Simulation summary

wurtzite GaN alloyed with Gd at 8.33% of the cation sites, (0001) growth plane, +2% biaxial strain, one quasi-random Ga44Gd4N48 simulation cell, free of domain walls
functional: LDA
remark: the same calculation in r2SCAN+rVV10 missed its lab check
piezoelectric constant d33,f of a clamped film (along its normal): 4.58 pm/V

amorphous In-Ga-Zn oxide (In:Ga:Zn = 1:2:1), O atom (bonded to 1 In, 1 Ga and 1 Zn; 2.84 Å from the defect) at an O vacancy holding two H (charge 0; as two H on metals; the missing O was bonded to 3 In; nearest metals In at 2.1 Å, In at 2.1 Å, In at 2.1 Å, Ga at 3.2 Å and Zn at 3.7 Å)
functional: HSE06 on r2SCAN geometries
remark: such values missed their lab check; a learned potential made the glass
quadrupole coupling C_Q of ¹⁷O: 4.43 MHz